r2SCAN+rVV10 predicts that calcium-doped ZrO2 in the polar Pca2_1 phase, Ca on 3.12% of cation sites with compensating V_O on 1.56% of O sites ((111) film at -1% biaxial strain, one quasi-random Zr31CaO63 cell, uniform polarization reversal with the polar and spacer layers swapping roles) (remark: not checked against measurements) has a ferroelectric switching barrier of 42.7 meV per formula unit, an energy of the polarization-reversed state with respect to the starting state, for a fixed dopant arrangement of 23.1 meV per formula unit, a spontaneous polarization Ps (half the switched charge along c) of 50.9 μC/cm² and a projection of the spontaneous electric polarisation onto the film normal of 30.0 μC/cm².

DFT-r2SCAN gives TaAl3 in I4/mmm (D022 structure, in shear on (010) along [100], other stresses relaxed) a small-strain shear modulus of 148 GPa.

HSE06 on r2SCAN geometries gives a Zn atom (bonded to 4 O at 1.90 to 2.04 Å) in a-Ga-Zn-O (cation ratio Ga:Zn = 1:5) (defect-free, quenched sample 1) (remark: such values missed their lab check; a learned potential made the glass) a zinc-67 quadrupolar coupling C_Q of -20.1 MHz.

RPBE//r2SCAN+rVV10 predicts that the etch step F2(g) → F (on a further Si) + F (on a further Si), with the surface's Si-Si parted (the first reaction of F2 near the C-Si dimer bond of (*Si)2(*SiH)CH; C in place of the reacting Si atom) on H/Si(100)-(2×1) with H-Si-Si-H dimers (1.18 nm² cell) (remark: not checked against measurements) has a reaction energy ΔEr (product relative to isolated reactants) of -6.92 eV.